Task: estimate the PBEsol on r2SCAN+rVV10 geometries result for an unsupported (011) nanosheet comprising 8 cationic layers of orthorhombic Pca21-Hf0.5Zr0.5O2 (polar axis: c, ordering: alternate Hf and Zr planes, adsorbate loading per face: 1 H2O per 37 Å²) (remark: the same calculation in r2SCAN+rVV10 missed its lab check; includes the effect of the field from its faces' net charge; the bare film is only metastable; it may have no barrier to the lower form; only metastable).
Answer: average adsorption energy E_ads per H2O molecule, referenced to the clean slab (negative if favourable) -1.807 eV

Task: estimate the PBEsol on r2SCAN+rVV10 geometries result for a free-standing (011) film of 8 cation layers cut from polar orthorhombic (Pca21) ZrO2 (polar axis c, with 3 HCl taken up on each face per 38 Å² cell) (remark: not checked against measurements; includes the effect of the field from its faces' net charge; the bare film is only metastable; it may have no barrier to the lower form; only metastable).
Answer: average adsorption energy E_ads per HCl molecule, referenced to the clean slab (negative if favourable) -1.357 eV

Task: estimate the PBEsol on r2SCAN+rVV10 geometries result for an unsupported (010) nanosheet comprising 6 cationic layers of orthorhombic Pca21-HfO2 (c-axis polarization, 2 NH3 added to each side of the slab, in-plane cell area 26 Å²) (remark: not checked against measurements; the bare film is only metastable).
Answer: average adsorption energy E_ads per NH3 molecule, referenced to the clean slab (negative if favourable) -1.296 eV